Computed values

freestanding ZrO2 thin film with (111) surfaces and 4 cation layers derived from the cubic P-43m structure, adsorbate-free, no symmetry breaking allowed by one-shot HSE06 on r2SCAN+rVV10 orbitals and geometries (remark: not checked against measurements; keeps its phase only while its symmetry is held; the k-mesh can miss a band edge) → ionisation energy I measured to the upper of the slab's two vacuum levels 7.79 eV, E_vac − E_VBM at the surface with the lower E_vac 7.73 eV, higher-vacuum-level-side electron affinity 2.39 eV, electron affinity (E_vac − E_C), lower-E_vac surface 2.33 eV, theoretical E_gap (counting any surface states) 5.40 eV
unsupported 6-cation-layer HfO2 (100) slab cleaved from the monoclinic P21/c phase, with 2 adsorbed NH3 per face in a 27 Å² surface unit cell by HSE06 on r2SCAN+rVV10 geometries (remark: not checked against measurements; sensitive to the arrangement of H; the k-mesh can miss a band edge) → mean ionization potential (IP) of the top and bottom surfaces 5.15 eV